Within r2SCAN meta-GGA, BiZnMg14 (space group P-6m2, no. 187) is found to have a mean Bader basin volume (Mg) of 13.4 Å³, a mean Bader basin volume (Zn) of 44.0 Å³ and a mean Bader basin volume (Bi) of 52.1 Å³. Within r²SCAN+rVV10, AuPt3Ba8 (space group R-3m, no. 166) is found to have a mean Bader basin volume (Ba) of 45.5 Å³, a mean Bader basin volume (Pt) of 44.1 Å³ and a mean Bader basin volume (Au) of 47.6 Å³. BaSr6Ca2 (space group C2/m) was studied in r2SCAN meta-GGA, where its mean Bader basin volume (Ba) equals 52.4 Å³, its mean Bader basin volume (Sr) equals 49.3 Å³ and its mean Bader basin volume (Ca) equals 71.7 Å³. Ga5Ba5Sb (space group P-6m2, no. 187) was studied in r2SCAN meta-GGA, where its mean Bader basin volume (Ba) equals 30.1 Å³, its mean Bader basin volume (Ga) equals 26.2 Å³ and its mean Bader basin volume (Sb) equals 58.2 Å³.